Computed values

| Formula | Symmetry | Case | Functional | Remark | Result |
|---|---|---|---|---|---|
| Hf2AlN MAX phase | P63/mmc | - | HSE06 hybrid DFT | - | enthalpy of formation -1.13 eV atom⁻¹ |
| RaRbF<sub>6</sub> | Pm-3 | ε_[001] = +2%, uniaxial | PET-MAD-S 1.6 (machine-learned potential) | doubtful: the cells may differ in a second way, such as a distortion that only some of them made, so their differences needn't come from the stated change; without LO-TO splitting | maximum zone-center phonon frequency (no LO-TO splitting) 299 cm⁻¹ |
| Cd<sub>4</sub>Mg<sub>2</sub>S<sub>3</sub>Se<sub>3</sub> | P3m1 | - | r2SCAN meta-GGA | without LO-TO splitting | maximum zone-center phonon frequency (no LO-TO splitting) 366 cm⁻¹ |
| Mg2In3GaO8 | R-3m | -3.6% biaxial strain in the (11-20) plane, other dimensions held | HSEsol+SOC | - | theoretical E<sub>g</sub> (direct) 3.949 eV |
| In4AlAs5 | Imm2 | - | DFT (PBEsol) | - | enthalpy of formation -0.24 eV atom⁻¹ |
| MnP-type PdSi | - | (001)-plane biaxial strain: -3% | TM | - | DOS within ~0.2 eV of E<sub>F</sub> 0.308 states/eV per atom; strain energy E<sub>s</sub> 18.40 meV/atom; mean in-plane stress σ<sub>∥</sub> (positive = tensile) -6.908 GPa |
| Mg<sub>2</sub>Cd<sub>2</sub>S<sub>3</sub>Te | R3m | - | DFT (PBEsol) | - | bulk modulus B 52 GPa |
| Nb<sub>2</sub>WSi<sub>2</sub> | P4/mbm | - | r2SCAN meta-GGA | - | ρ 9.258 g/cm³; mean NN distance 2.511 Å; unit-cell parameter a 6.582 Å; unit-cell parameter c 3.526 Å; average of the 4 shortest interatomic distances from the W site 2.581 Å |